Computed values

Ti2TaN3 (space group P6_3/mmc), no spin; r²SCAN; mean atomic volume: 10 Å³ per atom
Ti2Os4SnGe (space group P4/mmm), (111) surface; r²SCAN; γ_surf: 2.5 J m-2
indium monochloride(221) surface (space group P4/nmm); r2SCAN+rVV10; γ_surf: 0.3 J m-2
Pb11In6SnTe12I6 (space group Cm); r2SCAN+rVV10; mass density: 7.21 g/cm3; signed distance to the hull of all other phases (positive above): 64 meV/atom; atomisation energy per atom: 3.00 eV per atom
AgMgAlS3 (space group C2221); HSE06; net magnetization: 0.0 Bohr magnetons per atom
anatase-type ZrO2 (space group I41/amd); r2SCAN, for its lowest face; specific surface energy: 0.97 J m-2; ionization potential of the surface: 7.44 eV
NbCuAu7In (space group Cm), (20-1) surface; r²SCAN; γ_surf: 1.1 J m-2
Ni3RhPt2 (space group P2/m); r²SCAN; mean atomic volume: 13 Å³ per atom
V6WSe11S3(0001) surface (space group R3); r2SCAN+D4; γ_surf: 0.2 J m-2
NiAg4O (space group R3m); r²SCAN; enthalpy of formation: -0.2 eV per atom
ScAg3Hg2(10-10) surface (space group P-62m); r²SCAN; electron work function: 4.3 eV
Hg2GeTe4 (space group I-4); G0W0 from r2SCAN (with r2SCAN's spin-orbit coupling added); calculated minimum direct band gap (G0W0+SOC): 0.60 eV; calculated energy of the minimum direct gap above Eg in G₀W₀ with SO coupling: 0.00 eV